We ran PET-OMat-S (machine-learned potential) on the Zr-Ag-Au compound ZrAgAu in I4mm and found that its lowest Γ-point phonon frequency excluding acoustic modes (imaginary reported as negative) is 107.8 cm⁻¹.

When the Ti-Rh compound Ti3Rh in Fm-3m is calculated with HSE12s (remark: not the ground state), the lowest Γ-point phonon frequency excluding acoustic modes (imaginary reported as negative) is 179.0 cm⁻¹.

When V3S5Se in P3m1 is calculated with rVV10, the lowest Γ-point phonon frequency excluding acoustic modes (imaginary reported as negative) is 25.31 cm⁻¹.

When the Pd-Ni-Sn compound PdNiSn in P4_2/mmc is calculated with hybrid DFT (HSE06), the lowest Γ-point phonon frequency excluding acoustic modes (imaginary reported as negative) is -38.21 cm⁻¹.